Calculated properties

monoclinic TaIr5 (C2/m) by r²SCAN+rVV10 → average DOS within approximately ±0.2 eV of the Fermi level 0.803 states/eV per atom